According to r2SCAN+rVV10, Ba₄Bi₃ (I-43d, No. 220) has a volume-normalized absorption cross section of a small nanosphere in water (400–700 nm) of 12 μm²/μm³ and a volume-normalized absorption cross section of a small nanosphere in water (700–1350 nm) of 6.1 μm²/μm³.
According to r²SCAN, Al₂AuMn (P4/mmm, No. 123) has a volume-normalized absorption cross section of a small nanosphere in water (400–700 nm) of 14 μm²/μm³ and a volume-normalized absorption cross section of a small nanosphere in water (700–1350 nm) of 4.2 μm²/μm³.
At the r²SCAN level, BSnTi₃ (Pm-3m, No. 221) shows a volume-normalized absorption cross section of a small nanosphere in water (400–700 nm) of 10 μm²/μm³ and a volume-normalized absorption cross section of a small nanosphere in water (700–1350 nm) of 4.6 μm²/μm³.
At the r²SCAN level, Ba₂PtZn₆ (P-3m1, No. 164) shows a volume-normalized absorption cross section of a small nanosphere in water (400–700 nm) of 25 μm²/μm³ and a volume-normalized absorption cross section of a small nanosphere in water (700–1350 nm) of 5.5 μm²/μm³.
According to r²SCAN, MgAg2Zn9 (R-3m) has a volume-normalized absorption cross section of a small nanosphere in water (400–700 nm) of 7.8 μm²/μm³ and a volume-normalized absorption cross section of a small nanosphere in water (700–1350 nm) of 2.3 μm²/μm³.
At the r²SCAN level, Al₄Ir₃La₂Pt (P-4m2, No. 115) shows a volume-normalized absorption cross section of a small nanosphere in water (400–700 nm) of 14 μm²/μm³ and a volume-normalized absorption cross section of a small nanosphere in water (700–1350 nm) of 5.8 μm²/μm³.
According to r²SCAN, Lu₆Zn₂₃ (Fm-3m, No. 225) has a volume-normalized absorption cross section of a small nanosphere in water (400–700 nm) of 12 μm²/μm³ and a volume-normalized absorption cross section of a small nanosphere in water (700–1350 nm) of 3.4 μm²/μm³.
At the r²SCAN level, Sc4MgRu3 (P4/mmm) shows a volume-normalized absorption cross section of a small nanosphere in water (400–700 nm) of 16 μm²/μm³ and a volume-normalized absorption cross section of a small nanosphere in water (700–1350 nm) of 8.0 μm²/μm³.
At the r²SCAN level, BiCGaY₄ (Cmcm, No. 63) shows a volume-normalized absorption cross section of a small nanosphere in water (400–700 nm) of 16 μm²/μm³ and a volume-normalized absorption cross section of a small nanosphere in water (700–1350 nm) of 5.6 μm²/μm³.
At the r²SCAN level, AuInPd₆ (P-6m2, No. 187) shows a volume-normalized absorption cross section of a small nanosphere in water (400–700 nm) of 19 μm²/μm³ and a volume-normalized absorption cross section of a small nanosphere in water (700–1350 nm) of 4.7 μm²/μm³.
According to r²SCAN, Ca₂Ge₃PtZn₄ (P-4m2, No. 115) has a volume-normalized absorption cross section of a small nanosphere in water (400–700 nm) of 12 μm²/μm³ and a volume-normalized absorption cross section of a small nanosphere in water (700–1350 nm) of 8.1 μm²/μm³.
According to r²SCAN, IrNb₂Ti₂ (I4/mmm, No. 139) has a volume-normalized absorption cross section of a small nanosphere in water (400–700 nm) of 12 μm²/μm³ and a volume-normalized absorption cross section of a small nanosphere in water (700–1350 nm) of 2.8 μm²/μm³.
According to r²SCAN, Ag₂La₃Pt₇ (R-3m, No. 166) has a volume-normalized absorption cross section of a small nanosphere in water (400–700 nm) of 15 μm²/μm³ and a volume-normalized absorption cross section of a small nanosphere in water (700–1350 nm) of 4.5 μm²/μm³.
At the r²SCAN level, La8RhAg2 (C2/m) shows a volume-normalized absorption cross section of a small nanosphere in water (400–700 nm) of 20 μm²/μm³ and a volume-normalized absorption cross section of a small nanosphere in water (700–1350 nm) of 4.3 μm²/μm³.
According to r²SCAN, FeRhIr (I4mm) has a volume-normalized absorption cross section of a small nanosphere in water (400–700 nm) of 7.8 μm²/μm³ and a volume-normalized absorption cross section of a small nanosphere in water (700–1350 nm) of 2.1 μm²/μm³.
At the r²SCAN level, Cd₄LiRh₃ (I4/mmm, No. 139) shows a volume-normalized absorption cross section of a small nanosphere in water (400–700 nm) of 24 μm²/μm³ and a volume-normalized absorption cross section of a small nanosphere in water (700–1350 nm) of 5.5 μm²/μm³.
According to r²SCAN, BeCSiTh₂ (P2₁/m, No. 11) has a volume-normalized absorption cross section of a small nanosphere in water (400–700 nm) of 16 μm²/μm³ and a volume-normalized absorption cross section of a small nanosphere in water (700–1350 nm) of 6.2 μm²/μm³.
At the r²SCAN level, Au₂BiZn₂ (I4/mmm, No. 139) shows a volume-normalized absorption cross section of a small nanosphere in water (400–700 nm) of 11 μm²/μm³ and a volume-normalized absorption cross section of a small nanosphere in water (700–1350 nm) of 3.0 μm²/μm³.
At the r²SCAN level, Zr2Ni3Pt3 (Pmmm) shows a volume-normalized absorption cross section of a small nanosphere in water (400–700 nm) of 7.2 μm²/μm³ and a volume-normalized absorption cross section of a small nanosphere in water (700–1350 nm) of 1.7 μm²/μm³.
At the r²SCAN level, Cu₃Mg₂Si (P6₃/mmc, No. 194) shows a volume-normalized absorption cross section of a small nanosphere in water (400–700 nm) of 13 μm²/μm³ and a volume-normalized absorption cross section of a small nanosphere in water (700–1350 nm) of 4.7 μm²/μm³.
At the r2SCAN+rVV10 level, CoSe₂ (P-3m1, No. 164) shows a volume-normalized absorption cross section of a small nanosphere in water (400–700 nm) of 17 μm²/μm³ and a volume-normalized absorption cross section of a small nanosphere in water (700–1350 nm) of 6.8 μm²/μm³.
According to r²SCAN, Ag₃La₂Sc (P4/mmm, No. 123) has a volume-normalized absorption cross section of a small nanosphere in water (400–700 nm) of 26 μm²/μm³ and a volume-normalized absorption cross section of a small nanosphere in water (700–1350 nm) of 6.8 μm²/μm³.
At the r²SCAN level, BaPt₂SbSn (P4/nmm, No. 129) shows a volume-normalized absorption cross section of a small nanosphere in water (400–700 nm) of 26 μm²/μm³ and a volume-normalized absorption cross section of a small nanosphere in water (700–1350 nm) of 7.0 μm²/μm³.
According to r²SCAN, CaNi3PtB (P6/mmm) has a volume-normalized absorption cross section of a small nanosphere in water (400–700 nm) of 17 μm²/μm³ and a volume-normalized absorption cross section of a small nanosphere in water (700–1350 nm) of 5.8 μm²/μm³.